First-principles data

A (11-20) film of BaSrO2 (about 8 Å thick ({110} on the underlying cubic axes), with Mg for the outermost Ba) was studied in GGA-PBE, where its EA equals 2.13 eV.
Within DFT-LDA, the (010) surface of CsI3 (Pnma) (13.6 Å film) is found to have an EA of 4.15 eV.
Within GGA-PBEsol, the (110) surface plane of YSc₂N₃ (I4/mmm) (4.6 Å thick layer) is found to have an EA of 2.68 eV.
Within PBE0@PBE, a two-dimensional structure of Janus SnSSe (P3m1) (3L) (remark: doubtful) is found to have an EA of 4.55 eV.
Within HSEsol, the (11-20) surface of Hg2SSe (P3m1) (8.7 Å film) is found to have an EA of 4.68 eV.
Within rev-vdW-DF2, a sheet of GeSb2Se4 (R3m) (1 layer) (remark: doubtful) is found to have an EA of 5.75 eV.
The (100) surface plane of theta-aluminum oxide (17.2 Å thick layer) was studied in HSE06@PBE, where its EA equals 2.10 eV. When Al2O3 (amorphous) is measured, the electron affinity is 3 eV.
A two-dimensional structure of InTaS₂Se₂ (Pm) (number of layers: 1) was studied in HSE (remark: doubtful), where its EA equals 5.24 eV.
Within r2SCAN+rVV10, the (11-20) surface of SnSi2 (P3m1) (6.2 Å film, hydrogen-capped) is found to have an EA of 3.24 eV.
A two-dimensional structure of Pt₄SeS₇ (P3m1) (2L) was studied in HSE03 (remark: doubtful), where its EA equals 4.84 eV.
A sheet of SnCdO2 was studied in WC (remark: doubtful), where its EA equals 2.97 eV.
The (100) surface plane of Zn₅S₃SeTe (Imm2) (3.9 Å thick layer) was studied in GGA-PBEsol, where its EA equals 3.30 eV.
Within r²SCAN, the (110) surface of chalcopyrite CuGaS2 (I-42d) (11.3 Å film) is found to have an EA of 3.78 eV.
Within PBE0@PBE, the (001) surface plane of rock-salt lead selenide (Fm3̄m) (9.3 Å thick layer) is found to have an EA of 3.31 eV. Experimentally, PbSe (Fm-3m) has an electron affinity of 4.2 eV.
Within r2SCAN+D4, a sheet of Bi4Sb2Te9 (Cm) (2 layers) (remark: doubtful) is found to have an EA of 4.25 eV.
The (100) surface plane of Na₄ZrCO₆ (C2) (14.0 Å thick layer) was studied in GGA-PBEsol, where its EA equals 1.45 eV.
A two-dimensional structure of Hf₄ZrSe₁₀ (C2/m) (2L) was studied in r2SCAN+D3(BJ), where its EA equals 5.03 eV.
The (112̄0) surface plane of In₃PAs₂ (P3m1) (4.3 Å thick layer) was studied in GGA-PBE, where its EA equals 3.46 eV.
A two-dimensional structure of SnZnSe₂ (R3m) (2L) was studied in PBE0@PBE (remark: doubtful), where its EA equals 3.51 eV.
Within GGA-PBEsol, a two-dimensional structure of HfSn₃S₈ is found to have an EA of 5.83 eV.
The (110) surface plane of SnGeO₄ (I4₁md) (4.7 Å thick layer) was studied in HSE06@PBE, where its EA equals 6.00 eV.
Within HSE06@PBE, the (112̄0) surface plane of CdMgS₂ (P3m1) (8.2 Å thick layer) is found to have an EA of 3.55 eV.
Within GGA-PBE, the (112̄0) surface plane of Al₃PAs₂ (P3m1) (7.9 Å thick layer) is found to have an EA of 4.25 eV.
Within optB86b-vdW, a two-dimensional structure of SnGeSe₄ (C2/m) (2L) is found to have an EA of 5.75 eV.
A two-dimensional structure of BaCa₃Bi₄S₈F₄ was studied in GGA-PBE (remark: doubtful), where its EA equals 4.48 eV.
Within r2SCAN+D3(BJ)-ATM, a two-dimensional structure of In₃TeSeS (Cm) (number of layers: 1) (remark: doubtful) is found to have an EA of 4.12 eV.
Within PBE+D3(BJ), the (110) surface plane of RbKBrI (P4/mmm) (10.6 Å thick layer) is found to have an EA of 1.64 eV.
Within GGA-PBE, the (001) surface plane of karrooite (magnesium dititanate) (5.0 Å thick layer) is found to have an EA of 3.30 eV.
Within PBEsol+D3(BJ), a two-dimensional structure of rhombohedral bismuth telluride (2L) is found to have an EA of 4.56 eV. As measured, Bi2Te3 (R-3m) has an electron affinity of 5.2 eV.
A two-dimensional structure of Zr₃Se₂S₄ was studied in r²SCAN, where its EA equals 5.19 eV.
Within HSE06@PBE, the (010) surface of InAl3As4 (Cm) (10.2 Å film) is found to have an EA of 3.65 eV.
The (112̄0) surface plane of GaAlAs₂ (P3m1) (6.1 Å thick layer) was studied in GGA-PBE, where its EA equals 4.44 eV.